Simulation summary

Q: What does RPBE give for the (001) surface of Ni7AlP (Pmmm) (remark: relaxed again to a volume 10% larger than its try's)?
A: The E_ads(N) from RPBE is -0.45 eV.

Task: estimate the r2SCAN result for Be27S26 (F-43m).
Answer: bulk modulus B0 92 GPa

Q: What does r2SCAN+rVV10 give for KLiY2Ge2S6 (P21/m)?
A: The cell volume per atom is 23.0 A^3/atom.

Q: What does PBEsol give for triclinic AgAsSe₂ (P-1)?
A: The average surface energy γ_avg of the Wulff particle is 0.18 J/m2, the surface area fraction of the dominant form on the equilibrium crystal shape is 33 %, the flatness of the equilibrium crystal habit is 1.57, the elongation of the equilibrium morphology is 1.32, the sphericity of the equilibrium crystal shape is 0.83 and the formation energy of a 5-nanometer particle is -0.021 eV per atom.

Q: What does r2SCAN give for the (10-17) surface of BaPbTe2 (R-3m)?
A: The surface energy γ is 0.28 J/m2.

Q: What does r2SCAN+rVV10 give for a (001)-oriented tetragonal Ba₂Th₅S₇ surface (I4/mmm)?
A: The surface energy γ is 0.42 J/m2.

Q: What does HSE06 give for triclinic Sr₇Pd₈AuF₄₈ (P-1)?
A: The computed band gap is 2.56 eV.

Task: estimate the r2SCAN result for cubic Y₄Au₃ZnPb₄ (P-43m).
Answer: density 9.80 g/cm^3, E_hull (compound itself excluded from the hull) 55 meV/atom, E_coh per atom 3.99 eV per atom and electronic density of states at the Fermi level N(EF) 0.30 per eV per atom

Task: estimate the r2SCAN result for trigonal RbAlGeO₄ (P31c).
Answer: density 3.68 g/cm^3, E_hull (compound itself excluded from the hull) -20 meV/atom and E_coh per atom 5.24 eV per atom

Q: What does r2SCAN give for tetragonal CoRuAlSi (P4/nmm) (remark: the magnetic order is undecided)?
A: The ferromagnetic stabilization energy relative to the lowest competing magnetic order is 2 meV per magnetic atom.

Q: What does r2SCAN give for a (11-20)-oriented hexagonal Mn₂Ni₃Ga surface (P6₃/mmc)?
A: The surface energy γ is 1.94 J/m2.

Q: What does r2SCAN give for AlB3C3 (R-3c)?
A: The bulk modulus B0 is 190 GPa.

Task: estimate the r2SCAN+rVV10 result for monoclinic Cs₂LaNdSe₄ (P2/m).
Answer: elastic shear modulus 21 GPa and Young modulus 53 GPa

Q: What does r2SCAN give for K3HgInS4 (P212121)?
A: The computed band gap is 2.28 eV.

Task: estimate the r2SCAN+rVV10 result for rhombohedral Li₂Cd₂S₃ (R-3m).
Answer: ΔEf -1.06 eV per atom

Q: What does r2SCAN give for Ba2Sr4Y3W6N18 (I4/mmm)?
A: The ΔEf is -1.19 eV per atom.

Task: estimate the HSE06 result for triclinic Li₃V(SO₄)₃ (P-1).
Answer: computed band gap 3.19 eV

Task: estimate the RPBE result for a (311)-oriented cubic Ni₂InO₄ surface (Fd-3m).
Answer: OOH adsorption energy (RPBE) 3.22 eV

Q: What does r2SCAN give for rhombohedral MgSnF₆ (R-3)?
A: The ΔEf is -3.17 eV per atom.

Task: estimate the r2SCAN result for Hᵢ in monoclinic Mo₂₀FeSi₄₂ (P2).
Answer: E_bind (single H interstitial) -1.53 eV, volume change on inserting one H atom 4.0 Å3 and M_tot(host cell + one H atom) − M_tot(host cell) 0.32 Bohr magnetons

Task: estimate the r2SCAN result for rhombohedral AgRhO₃ (R-3).
Answer: density 7.03 g/cm^3, E_hull (compound itself excluded from the hull) 79 meV/atom, E_coh per atom 3.91 eV per atom and electronic density of states at the Fermi level N(EF) 0.56 per eV per atom

Q: What does r2SCAN give for rhombohedral Hf₃Hg₂C₂ (R-3m)?
A: The elastic shear modulus is 71 GPa and the Young modulus is 183 GPa.

Q: What does r2SCAN give for tetragonal TiTaPb (P4/nmm)?
A: The cell volume per atom is 22.1 A^3/atom.

Task: estimate the r2SCAN result for AcNiC2 (Amm2).
Answer: cell volume per atom 15.0 A^3/atom